amorphous indium-gallium oxide (1:1 In:Ga), O atom (bonded to 4 In at 2.11 to 2.35 Å), defect-free, quenched sample 7 by DFT-r2SCAN (remark: such values missed their lab check; a learned potential made the glass) => quadrupole coupling C_Q of ¹⁷O 1.52 MHz, field-gradient asymmetry η 0.26